Computed values

1. AgPS (#62), at 1.5 gigapascals: HISS theoretical band gap 1.23 eV